Calculated properties

Formula, Space group, Case, Functional, Mean isomer shift against CaSnO3 or SnO2 [mm/s]
Sn2BaO3, Pnn2, 119Sn Mössbauer spectrum, DFT-r2SCAN, 2.22
Sn4TeS3, Pmn2_1, 119Sn Mössbauer spectrum, r²SCAN+rVV10, 3.50
Sr3CaAu6Sn4, R-3m, 119Sn Mössbauer spectrum, DFT-r2SCAN, 2.06
Sn3Ca4Sr3N2, Cmmm, 119Sn Mössbauer spectrum, DFT-r2SCAN, 1.94
Sn2MnLi4Se7, Cc, 119Sn Mössbauer spectrum, r²SCAN+rVV10, 1.55
Sn3CaTe4, Cmmm, 119Sn Mössbauer spectrum, r²SCAN+rVV10, 3.63
Sr2Ir3AgSn4, P-4m2, 119Sn Mössbauer spectrum, DFT-r2SCAN, 1.67
Sn6NiDy2, Cmmm, 119Sn Mössbauer spectrum, DFT-r2SCAN, 2.06
Sn2Ca3Si4O14, C2/c, 119Sn Mössbauer spectrum, DFT-r2SCAN, 1.72
SnLuLi, P6_3mc, 119Sn Mössbauer spectrum, DFT-r2SCAN, 1.72